Calculated properties

solid B3N3H3Br3 (SMILES BrB1NB(Br)NB(Br)N1), molecular crystal in the Pnma structure, primitive cell containing 4 formula units; rev-vdW-DF2 (remark: this method missed its lab check on differences between like compounds); change in zero-point energy on sublimation: -0.8 kJ/mol
sublimation 1/2 Ti2(OiPr)4Cl4(s) → TiC6Cl2H14O2(g), molecular crystal, SG P21/c, 2 f.u./primitive cell; rev-vdW-DF2 (remark: this method missed its lab check on differences between like compounds); change in zero-point energy on sublimation: -5.5 kJ/mol
solid Co(iPr-amd)2, molecular crystal, space group C2/c, 2 formula units per primitive cell, an ordered model of a disordered crystal; rev-vdW-DF2 (remark: this method missed its lab check on differences between like compounds); change in zero-point energy on sublimation: -4.4 kJ/mol
solid Ga(NMe3)H3, molecular crystal, space group R3; rev-vdW-DF2 (remark: this method missed its lab check on differences between like compounds); change in zero-point energy on sublimation: -2.9 kJ/mol